When KSr2SbO [#123] is calculated with DFT-LDA, the effective mass of electrons is 0.13 m0.